r2SCAN run on cubic AlMo3 in Pm-3n, Cr3Si-type phase, stretched in the [100] direction under uniaxial stress conditions finished: distance between the Mo-Mo neighbours that the load stretches most (at 12.5% tensile strain) = 2.782 Å, distance between the Mo-Mo neighbours that the load stretches most (at 15% tensile strain) = 2.844 Å, distance between the Mo-Mo neighbours that the load stretches most (at 17.5% tensile strain) = 2.906 Å